{"compound": "underdense amorphous InGaZnO₄ of density 5.53 g/cm³", "system": "In atom (bonded to 5 O; 3.87 Å from the defect) at an O vacancy (charge 0; the missing O was bonded to 3 In; nearest metals In at 1.8 Å, In at 2.3 Å, In at 2.3 Å, Ga at 3.6 Å and Zn at 3.6 Å)", "method": "DFT (r2SCAN)", "remark": "such values missed their lab check, which had only other elements; a learned potential made the glass", "¹¹⁵In quadrupole coupling C_Q (eQV_zz/h) [MHz]": -174, "asymmetry parameter of the nuclear quadrupole interaction": 0.67}